DFT results

When an O atom (bonded to 2 In and 1 Ga at 1.84 to 2.17 Å) in amorphous InGaZnO4 cooled from the melt at 3 K/ps (defect-free, quenched sample 1) is calculated with r²SCAN with semicore states (remark: such values missed their lab check; a learned potential made the glass), the quadrupole coupling C_Q of ¹⁷O is 5.22 MHz.